Within PBEsol ΔSCF on r²SCAN+rVV10 geometries, a surface Ti atom (bonded to 5 O, and to F of the adsorbate; 0.8 Å below the adsorbate-free surface's top heavy atom) beside reacted SiF4 (split into F3Si (on O and Ti) and F (on Ti)) on clean (101)-oriented anatase-type TiO₂ surface (coverage 0.86 per nm²) (remark: its lab check passed, but had no case like this; its calibration, in a metal, may not carry over; other products may be lower; less sure for a transition metal in a compound) is found to have a Ti 2p3/2 core ionization energy (relative to the vacuum level of the surface with no adsorbate, calibrated using one experimental peak) of 462.92 eV.

A surface Ti atom (bonded to H and 5 N, and to Si of the adsorbate; 0.1 Å below the adsorbate-free surface's top heavy atom) beside the adsorbed product of the step SiH4 → SiH3* + H* on bare, unpassivated (100) TiN (coverage 0.86 per nm²) was studied in r²SCAN ΔSCF on r²SCAN+rVV10 geometries (remark: its lab check passed, but had no case like this; the program warned about the relaxation's electronic state; its calibration, in a metal, may not carry over; the product may have lower forms), where its Ti 2p3/2 binding energy (referenced to the Fermi level, calibrated to one measured line) equals 454.88 eV.

Within r²SCAN ΔSCF on r²SCAN+rVV10 geometries, a surface Ti atom (bonded to 8 Si, and to Br and Ti of the adsorbate; level with the adsorbate-free surface's top heavy atom; one of 2 alike) beside intact adsorbed TiBr4 on clean (001) face of TiSi₂ in the C54 structure (coverage 0.64 per nm²) (remark: its lab check passed, but had no case like this; the thin slab distorts; the surface is metastable, as it has a lower form; partly dissociated, with a bond stretched by over 18%; its calibration, in a metal, may not carry over) is found to have a Ti 2p3/2 binding energy (referenced to the Fermi level, calibrated to one measured line) of 453.96 eV.